crystal  symmetry  system  functional  remark  Marcus barrier for hole capture in charge state -3 [eV]
monoclinic HfO2  P21/c  Ca on Hf's site next to interstitial H, net spin 1 μB at charge -2 and 0 μB at charge -3, in a metastable form at charge -2  HISS  one charge is never the lowest (negative U); the pair isn't bound at some charges; the host also self-traps holes; such barriers missed their lab check, and real ones can be far lower  0.27